DFT results

1. Rb2V3O8 (P4bm): DFT-r2SCAN shear modulus G 22 GPa, tensile modulus 56 GPa
2. Ga7NbSb8 (F-43m): DFT-r2SCAN formation energy from the elements -0.10 eV atom⁻¹